DFT results

1. Pb5S2Se2Te (I4mm), I4mm order with 40% unlike pairs: GGA-PBE energy measured from that of the I4mm ordering with an unlike-pair fraction of 60% 3.241 meV/atom